Within r2SCAN, Bi2TiZr3 in Immm, no. 71 is found to have a Zr 4d orbital occupancy per atom of 3.2, an occupied Zr 4d band centre relative to EF of -1.81 eV, a Ti 3d orbital occupancy per atom of 2.9, an occupied Ti 3d band centre relative to EF of -1.39 eV, a Bi 6s orbital occupancy per atom of 1.6 and an occupied Bi 6s band centre relative to EF of -11.99 eV. Within r2SCAN+rVV10, SnAu2CaSe4 in I222, no. 23 is found to have an Au 5d orbital occupancy per atom of 9.6, a DOS-weighted average of E − E_VBM over occupied Au 5d states of -2.98 eV, a Sn 5s orbital occupancy per atom of 1.3, a DOS-weighted average of E − E_VBM over occupied Sn 5s states of -8.25 eV, a Sn 5p orbital occupancy per atom of 2.1 and a Se 4p orbital occupancy per atom of 4.7. Within r2SCAN+U, Mn2Ti3O8 in C2/m is found to have a Mn 3d orbital occupancy per atom of 5.1, a DOS-weighted average of E − E_VBM over occupied Mn 3d states of -2.34 eV, a Ti 3d orbital occupancy per atom of 1.9, a DOS-weighted average of E − E_VBM over occupied Ti 3d states of -4.24 eV, an O 2p orbital occupancy per atom of 5.0 and a DOS-weighted average of E − E_VBM over occupied O 2p states of -3.52 eV. Within r2SCAN, Cs2CdSn in Cmcm is found to have a Cs 5p orbital occupancy per atom of 6.0, a DOS-weighted average of E − E_VBM over occupied Cs 5p states of -10.24 eV, a Cd 4d orbital occupancy per atom of 10, a DOS-weighted average of E − E_VBM over occupied Cd 4d states of -8.86 eV, a Sn 5s orbital occupancy per atom of 1.7 and a DOS-weighted average of E − E_VBM over occupied Sn 5s states of -6.27 eV. Within r2SCAN, CaZnGe in P63/mmc is found to have a Zn 3d orbital occupancy per atom of 10, an occupied Zn 3d band centre relative to EF of -8.01 eV, a Ge 4s orbital occupancy per atom of 1.7, an occupied Ge 4s band centre relative to EF of -8.95 eV, a Ge 4p orbital occupancy per atom of 4.3 and an occupied Ge 4p band centre relative to EF of -2.59 eV. bismuth copper oxyselenide in P4/nmm, no. 129 was studied in r2SCAN, where its Bi 6s orbital occupancy per atom equals 1.8, its DOS-weighted average of E − E_VBM over occupied Bi 6s states equals -10.46 eV, its Bi 6p orbital occupancy per atom equals 1.5, its DOS-weighted average of E − E_VBM over occupied Bi 6p states equals -5.26 eV, its Cu 3d orbital occupancy per atom equals 9.8 and its DOS-weighted average of E − E_VBM over occupied Cu 3d states equals -2.02 eV. Ga16Co3La4 in P4/mmm, no. 123 was studied in r2SCAN, where its Ga 4s orbital occupancy per atom equals 1.1, its occupied Ga 4s band centre relative to EF equals -6.08 eV, its Ga 4p orbital occupancy per atom equals 2.0 and its occupied Ga 4p band centre relative to EF equals -3.14 eV. ZnMg3Po4 in P-43m, no. 215 was studied in r2SCAN+rVV10, where its Zn 3d orbital occupancy per atom equals 10, its DOS-weighted average of E − E_VBM over occupied Zn 3d states equals -6.57 eV, its Po 6p orbital occupancy per atom equals 5.2 and its DOS-weighted average of E − E_VBM over occupied Po 6p states equals -1.64 eV.